[DFT-r2SCAN] an extra C atom in amorphous Ti35Si22N43, in one cell, at the highest saddle of the easiest endless path, with nearby atoms Si 1.77, Ti 1.94, Ti 1.98 Å away (remark: a learned potential made the glass): imaginary vibrational frequency of C in the fixed host (lowest of three modes) = 94 cm⁻¹, vibrational frequency of C in the fixed host (middle of three modes) = 523 cm⁻¹, vibrational frequency of C in the fixed host (highest of three modes) = 905 cm⁻¹